Simulation summary

Pt₃Cu₂ (P3̄m1) / DFT (r2SCAN) / ε″ (interband, 0.5 eV) 88 / ε″ (interband, 0.75 eV) 59 / ε″ (interband, 1 eV) 39 / ε″ (interband, 1.25 eV) 28 / ε″ (interband, 1.5 eV) 21 / ε″ (interband, 2 eV) 17
SrCaCu₂Ge₂ (P3̄m1) / DFT (r2SCAN) / ε″ (interband, 3 eV) 3.6 / ε″ (interband, 5 eV) 5.4
Cu2PtGa (F-43m) / DFT (r2SCAN) / ε″ (interband, 0.5 eV) 42 / ε″ (interband, 0.75 eV) 24 / ε″ (interband, 1 eV) 8.6 / ε″ (interband, 1.25 eV) 4.7 / ε″ (interband, 1.5 eV) 2.7 / ε″ (interband, 2 eV) 6.1
Ca₃LaMg₈ (R3m) / DFT (r2SCAN) / ε″ (interband, 3 eV) 7.7 / ε″ (interband, 5 eV) 3.3
Zr3Cu3Al2 (P63/mcm) / DFT (r2SCAN) / ε″ (interband, 0.5 eV) 71 / ε″ (interband, 0.75 eV) 42 / ε″ (interband, 1 eV) 30 / ε″ (interband, 1.25 eV) 27 / ε″ (interband, 1.5 eV) 29 / ε″ (interband, 2 eV) 30
V₂MnRu₅ (I4/mmm) / DFT (r2SCAN) / ε″ (interband, 3 eV) 27 / ε″ (interband, 5 eV) 8.7
CaIr₃P₂ (C2/m) / DFT (r2SCAN) / ε″ (interband, 0.5 eV) 26 / ε″ (interband, 0.75 eV) 23 / ε″ (interband, 1 eV) 20 / ε″ (interband, 1.25 eV) 22 / ε″ (interband, 1.5 eV) 21 / ε″ (interband, 2 eV) 18
SnGe₂Te₃ (Immm) / r2SCAN+rVV10 / ε″ (interband, 3 eV) 11 / ε″ (interband, 5 eV) 1.6
YPdAs (P6₃/mmc) / DFT (r2SCAN) / ε″ (interband, 3 eV) 8.6 / ε″ (interband, 5 eV) 7.8
Y₂Zn₂In (Cmmm) / DFT (r2SCAN) / ε″ (interband, 0.5 eV) 70 / ε″ (interband, 0.75 eV) 40 / ε″ (interband, 1 eV) 18 / ε″ (interband, 1.25 eV) 13 / ε″ (interband, 1.5 eV) 18 / ε″ (interband, 2 eV) 11
Tb₃Pd₇P₄ (C2/m) / DFT (r2SCAN) / ε″ (interband, 3 eV) 12 / ε″ (interband, 5 eV) 7.0
Mg₂TiIr₅Si₂ (P4/mbm) / DFT (r2SCAN) / ε″ (interband, 3 eV) 18 / ε″ (interband, 5 eV) 8.6